First-principles data

When W on Ga's site in β-Ga2O3 (C2/m) (charge 0, spin 3/2, on the Ga site with 6 O at a mean 2.00 Å, about Cs symmetry, nucleus: O with 2 Ga at 1.82 Å and 1 W at 2.07 Å, 2.07 Å from the atom with the most spin) is calculated with HSE06 hybrid DFT, the ¹⁷O A-tensor eigenvalue of smallest magnitude is 1.82 MHz, the ¹⁷O principal hyperfine coupling constant (middle by magnitude) is -2.22 MHz, the oxygen-17 hyperfine interaction tensor eigenvalue farthest from zero is 4.86 MHz and the core correction A1c to the ¹⁷O Fermi-contact hyperfine coupling is 1.85 MHz.

We ran HSE06 hybrid DFT on a La atom occupying a Hf lattice site complexed with a C atom occupying an O lattice site (LaHf–CO) in baddeleyite-type hafnium oxide (charge 0, spin 1/2, on the O site with 4 Hf at a mean 2.20 Å, about C1 symmetry, nucleus: O with 3 Hf at 2.02 to 2.14 Å, 4.49 Å from the atom with the most spin) and found that its ¹⁷O A-tensor eigenvalue of smallest magnitude is -9.11 MHz, its ¹⁷O principal hyperfine coupling constant (middle by magnitude) is -9.17 MHz, its oxygen-17 hyperfine interaction tensor eigenvalue farthest from zero is -16.6 MHz and its core correction A1c to the ¹⁷O Fermi-contact hyperfine coupling is 1.91 MHz.

When an oxygen–germanium divacancy (VO–VGe) in alpha-quartz germanium dioxide (charge +1, spin 1/2, about C1 symmetry, nucleus: O with 1 Ge at 1.77 Å, with the most spin) is calculated with HSE06 hybrid DFT, the ¹⁷O A-tensor eigenvalue of smallest magnitude is 101 MHz, the ¹⁷O principal hyperfine coupling constant (middle by magnitude) is 104 MHz, the oxygen-17 hyperfine interaction tensor eigenvalue farthest from zero is -313 MHz and the core correction A1c to the ¹⁷O Fermi-contact hyperfine coupling is 118 MHz.

We ran HSE06 hybrid DFT on Co on Zr's site in monoclinic ZrO2 (P21/c) (charge +1, spin 2, about C1 symmetry, nucleus: O with 1 Co at 2.19 Å and 2 Zr at 2.25 to 2.28 Å, 2.19 Å from the atom with the most spin) (remark: a lower, rearranged state exists; the ground state is unsure) and found that its ¹⁷O A-tensor eigenvalue of smallest magnitude is 1.97 MHz, its ¹⁷O principal hyperfine coupling constant (middle by magnitude) is 13.1 MHz, its oxygen-17 hyperfine interaction tensor eigenvalue farthest from zero is -84.8 MHz and its core correction A1c to the ¹⁷O Fermi-contact hyperfine coupling is 30.3 MHz.